{"compound": "KRbInNaCl₆", "space_group": "F-43m, #216", "method": "DFT-PBEsol", "electron effective mass [m0]": 0.42}
{"compound": "orthorhombic ZnSiN₂", "space_group": "Pna2₁, #33", "method": "DFT-r2SCAN", "electron effective mass [m0]": 0.34}
{"compound": "zinc-blende GaP", "space_group": "F-43m, #216", "method": "PBEsol+D3(BJ)", "electron effective mass [m0]": 0.29, "measured": "electron mass = 0.25 m_e (n-type, cyclotron mass, B along [100], pulsed-field cyclotron resonance)"}
{"compound": "ordered Ba₀.₅Sr₀.₅TiO₃", "space_group": "P4/mmm, #123", "system": "at the lattice parameters of BaSrHf₂O₆", "method": "MS2", "remark": "doubtful", "electron effective mass [m0]": 0.70}
{"compound": "ordered Ba₀.₅Sr₀.₅PbO₃", "space_group": "Imm2, #44", "method": "PBE+U", "electron effective mass [m0]": 0.45}
{"compound": "tetragonal PbTiO₃", "space_group": "P4mm, #99", "method": "mBJ", "remark": "doubtful: the k-points may have missed a band edge, or a crossing of bands", "electron effective mass [m0]": 1.05}
{"compound": "PbCa₃O₄", "space_group": "C2/m, #12", "method": "DFT-PBEsol", "electron effective mass [m0]": 1.53}
{"compound": "La2YAlO6", "space_group": "P4/mmm", "method": "LAK", "electron effective mass [m0]": 0.63}
{"compound": "BaCaTi2O6", "space_group": "P4/mmm", "system": "-2% uniaxial strain along [001]", "method": "PW91", "electron effective mass [m0]": 0.55}
{"compound": "Ga₃PAs₂", "space_group": "Cc, #9", "system": "under biaxial strain of +1.5% in the (010) plane", "method": "GLLB-SC", "electron effective mass [m0]": 0.06}
{"compound": "γ-CuBr", "space_group": "F-43m, #216", "method": "DFT-PBE", "electron effective mass [m0]": 0.12, "measured": "electron mass = 0.28 m_e (from emission band temperature shift, exciton-electron collision emission)"}
{"compound": "PbTiS₃", "space_group": "Amm2, #38", "method": "DFT-PBE", "electron effective mass [m0]": 0.66}
{"compound": "Be₃MgO₄", "space_group": "Pm, #6", "method": "rSCAN", "electron effective mass [m0]": 0.51}
{"compound": "LiLaTi2O6", "space_group": "Pmm2", "method": "DFT-r2SCAN", "remark": "doubtful", "electron effective mass [m0]": 0.84}
{"compound": "Mg₂CdCaSe₄", "space_group": "Cm, #8", "system": "under biaxial strain of +3% in the (001) plane", "method": "GLLB-SC", "electron effective mass [m0]": 0.24}
{"compound": "cotunnite-type PbF₂", "system": "+3.6% equibiaxial strain in (001), other strain components zero", "method": "GLLB-SC", "remark": "doubtful", "electron effective mass [m0]": 0.81}